Simulation summary

alpha-alumina [R-3c], Zn–Ga complex (ZnAl–GaAl), charge 0, spin 1/2, about C1 symmetry, nucleus: O with 3 Al at 1.88 to 2.02 Å, with the most spin / r2SCAN on HSE06 geometries (remark: HSE06, which gave the structure, may spread the hole too far; in a test radical the isotropic part was over 25% off the all-electron value) / isotropic ¹⁷O hyperfine coupling a -63.5 MHz / axial ¹⁷O hyperfine coupling b (A∥ = a + 2b) -75.0 MHz
monoclinic hafnium oxide [P21/c], F–Nb complex (F_i–Nb_Hf), charge +1, spin 1/2, about C1 symmetry, nucleus: O with 3 Hf at 2.06 to 2.15 Å and 1 O at 2.23 Å, 2.23 Å from the atom with the most spin / DD-PBE0 on HSE06 geometries / isotropic ¹⁷O hyperfine coupling a -48.9 MHz / axial ¹⁷O hyperfine coupling b (A∥ = a + 2b) -32.5 MHz / quadrupole coupling eQVzz/h of ¹⁷O -2.65 MHz / net spin on the atom (in its Voronoi cell) 0.191 electrons